First-principles data

Compound  Symmetry  Method  Shear elastic modulus [GPa]  Tensile modulus [GPa]
SnZnLi2Te4  I-4  r2SCAN+rVV10  13  33
Ni4TiHf3Ge4  Pm  DFT (r2SCAN)  94  238
Ba3Li2Te2F4  I4/mmm  DFT (r2SCAN)  24  61
Ni2NaKO4  P1  r2SCAN+U  20  54